First-principles data

crystal, space group, system, functional, remark, result
CaCuScTe2Se, Cmcm, conduction electrons, r²SCAN+SOC, "The undoped crystal's own electrons and holes change the coefficient by 10 μV/K or more up to 10¹⁸ per cm³ at 600 K and up to 10¹⁹ at 900 K, and the second set's often at heavier doping and lower temperature too. Those values, of which some even have their sign reversed, hang on the gap, and on giving electrons and holes the same relaxation time. r2SCAN usually makes a gap too narrow. HSE06 gives these bands a gap of 0.84 eV", "highest power factor over relaxation time (with a coefficient of at least 100 microvolt per K, 300 K) 3.8 ×10¹⁰ W/(m K² s); highest power factor over relaxation time (with a coefficient of at least 100 microvolt per K, 600 K) 14 ×10¹⁰ W/(m K² s)"
BaZnSi3O8, P-1, -, r²SCAN, -, "rms displacement at 298 K (Ba, a) 0.127 Å; rms displacement at 298 K (Ba, b) 0.091 Å; rms displacement at 298 K (Ba, c) 0.118 Å; rms displacement at 298 K (Zn, a) 0.096 Å; rms displacement at 298 K (Zn, b) 0.088 Å; rms displacement at 298 K (Zn, c) 0.084 Å"
D023-ZrGa3, I4/mmm, -, r²SCAN, -, resistivity rise at 300 K 0.36 % per K; resistivity at 77 K 2.0 μΩ cm; resistivity of 8nm wire along best of three axes at 300 K 28 μΩ cm; current weighted mean free path at 300 K 15 nm; Drude lifetime at 300 K 16 fs; electronic thermal conductivity by Wiedemann Franz at 300 K 58 W/(m K)
Mg30NiVO32, P4/mmm, -, r²SCAN+U, -, "rms displacement at 298 K (O, c) 0.063 Å; rms displacement at 298 K (O, perpendicular to c) 0.063 Å"